Simulation summary

| formula | case | method | remark | Ru–C separation for the bond that undergoes scission in the reaction [Å] | MBO of the Ru–C bond that breaks in the reaction | Si–O separation for the bond that undergoes scission in the reaction [Å] | MBO of the Si–O bond that breaks in the reaction | r(Ru–O) for the bond made in the reaction [Å] | MBO(Ru–O) for the bond formed during the reaction |
|---|---|---|---|---|---|---|---|---|---|
| transition state of the gas-phase reaction Ru(C2H5)Cp(CO)2 + Si(OH)(OSiH3)3 → Ru(C2H5)(OH)(CO)2 + Si(OSiH3)3(cyclo[CHCHCHCHCH]) | singlet path, step 2 of 2; second reactant: a molecular model of a lone silanol; surface modeled: silica | ωB97X-D3(BJ) | another of the model's groups binds in the highest saddle, which may lie too low | 2.46 | 0.51 | 2.66 | 0.12 | 2.07 | 0.53 |